First-principles data

When iridium replacing carbon (Ir_C) in 4H-carborundum (4H phase, carbon k position, q = +1, 1×10²⁶ defects/m³, orientation-averaged, no scattering by free electrons or holes) is calculated with PBEsol (partly with r²SCAN force constants) + T-matrix and Boltzmann transport (remark: the same calculation in r2SCAN missed its lab check on dopants that give free carriers; the defect's scattering is probably a little low; from a small supercell, whose images affect the defect strongly), the lattice thermal conductivity (LTC) at T = 200 K is 158 W/(m·K), the lattice thermal conductivity (LTC) at T = 400 K is 106 W/(m·K) and the lattice thermal conductivity (LTC) at T = 600 K is 80.5 W/(m·K).
When P on O's site in α-Ga2O3 [R-3c] (charge -1, no free-carrier scattering, 1e20 defects/cm³, averaged over directions) is calculated with HSE06 (partly with r²SCAN force constants) + T-matrix and Boltzmann transport (remark: the same calculation in r2SCAN missed its lab check on dopants that give free carriers; the defect's scattering is probably a little low), the lattice thermal conductivity (LTC) at T = 200 K is 16.9 W/(m·K), the lattice thermal conductivity (LTC) at T = 400 K is 8.79 W/(m·K) and the lattice thermal conductivity (LTC) at T = 600 K is 6.14 W/(m·K).
When a gadolinium substitutional (Gd_C) in carbon [Fd-3m] (-1 charge state, 1 × 10²⁰ defects per cm³, excluding phonon scattering by free carriers) is calculated with PBEsol (partly with r²SCAN force constants) + T-matrix and Boltzmann transport (remark: the same calculation in r2SCAN missed its lab check on dopants that give free carriers; from a small supercell, whose images affect the defect strongly), the lattice thermal conductivity (LTC) at T = 200 K is 348 W/(m·K), the lattice thermal conductivity (LTC) at T = 400 K is 359 W/(m·K) and the lattice thermal conductivity (LTC) at T = 600 K is 340 W/(m·K).
When interstitial Zn in wurtzite AlN [P63mc] (charge +2, no free-carrier scattering, 1e20 defects/cm³, averaged over directions) is calculated with r²SCAN + T-matrix and Boltzmann transport (remark: this method missed its lab check on dopants that give free carriers; the defect's scattering is probably a little low), the lattice thermal conductivity (LTC) at T = 200 K is 170 W/(m·K), the lattice thermal conductivity (LTC) at T = 400 K is 97.5 W/(m·K) and the lattice thermal conductivity (LTC) at T = 600 K is 71.9 W/(m·K).